Simulation summary

At the BKS (force field) level, SiO2 [P6522] (+0.75% uniaxial strain along [0001]) shows a strain energy E_s of 0.278 meV/atom and a uniaxial tensile stress (negative in compression) of 0.679 GPa.
At the DFT (PBEsol) level, laurite (RuS2) (-1.5% biaxial strain parallel to (001)) shows a strain energy E_s of 10.64 meV/atom and an average in-plane stress (σ_xx + σ_yy)/2 (tensile > 0) of -8.033 GPa.
According to SevenNet-0 (machine-learned potential), SrZrGaSb [Amm2] (-2% uniaxial strain along [100]) (remark: doubtful: it relaxed to a cell whose proportions differ from the given one's by over 8%) has a strain energy E_s of 1.510 meV/atom and a uniaxial tensile stress (negative in compression) of -0.872 GPa.
According to optB88-vdW, Ga2AlSb3 [I-4m2] (+1.5% shear strain between [110] and [001]) has a strain energy E_s of 0.667 meV/atom and a shearing stress of 0.486 GPa.
According to MEAM (force field), Fe2CoNi [P4mm] (+4.5% uniaxial strain along [110]) has a strain energy E_s of 10.67 meV/atom and a uniaxial tensile stress (negative in compression) of 7.021 GPa.
At the PET-OMat-S (machine-learned potential) level, tetragonal AlFe2Mn [I4/mmm, tetragonal] (-1% biaxial strain parallel to (100)) shows a strain energy E_s of 3.595 meV/atom and an average in-plane stress (σ_xx + σ_yy)/2 (tensile > 0) of -5.151 GPa.
At the PET-OMat-S (machine-learned potential) level, orthorhombic NiIrGe2 [Pmn21, orthorhombic] (+2% biaxial strain parallel to (001)) shows a strain energy E_s of 8.220 meV/atom and an average in-plane stress (σ_xx + σ_yy)/2 (tensile > 0) of 4.164 GPa.
According to MACE-MPA-0 (machine-learned potential), In2CO [P4/mmm] (+2% biaxial strain in the (001) plane, other dimensions held) has a strain energy E_s of 8.435 meV/atom and an average in-plane stress (σ_xx + σ_yy)/2 (tensile > 0) of 4.718 GPa.
According to rigid-ion Morse (force field), trigonal ZnMgO2 [P3m1, trigonal] ([11-20] axis strained uniaxially by -0.8%) has a strain energy E_s of 0.220 meV/atom and a uniaxial tensile stress (negative in compression) of -0.746 GPa.
At the r2SCAN+rVV10 level, orthorhombic Ta4C3N [Fmm2, orthorhombic] (sheared by +3.38% between the [100] and [010] axes) (remark: doubtful: it includes the strain energy of another functional's geometry) shows a strain energy E_s of 5.326 meV/atom.
At the DFT (LDA) level, Ag2BiPO6 [R3] (+2.4% uniaxial strain along [0001], other dimensions held) shows a strain energy E_s of 1.424 meV/atom and a uniaxial tensile stress (negative in compression) of 2.082 GPa.
According to rigid-ion Morse (force field), tetragonal ZnMg2O3 [I4/mmm, tetragonal] (-0.8% biaxial strain parallel to (001)) has a strain energy E_s of 1.288 meV/atom and an average in-plane stress (σ_xx + σ_yy)/2 (tensile > 0) of -2.809 GPa.
At the MACE-MPA-0 (machine-learned potential) level, MnCoAs [P4/nmm] (+2% biaxial strain in the (001) plane, other dimensions held) shows a strain energy E_s of 7.529 meV/atom and an average in-plane stress (σ_xx + σ_yy)/2 (tensile > 0) of 4.130 GPa.
According to BLYP, B2NP [P3m1] (-1% uniaxial strain along [1-100]) has a strain energy E_s of 1.143 meV/atom and a uniaxial tensile stress (negative in compression) of -3.904 GPa.
According to DFT (LDA), orthorhombic MoWO6 [Pmm2, orthorhombic] ((001) biaxial strain, ε_∥ = -4.5%, ε_⊥ = 0) has a strain energy E_s of 98.62 meV/atom and an average in-plane stress (σ_xx + σ_yy)/2 (tensile > 0) of -26.59 GPa.
At the DFT (PBE) level, cubic Al3BSb4 [P-43m, cubic] ([001] axis strained uniaxially by -2%) shows a strain energy E_s of 2.037 meV/atom and a uniaxial tensile stress (negative in compression) of -1.197 GPa.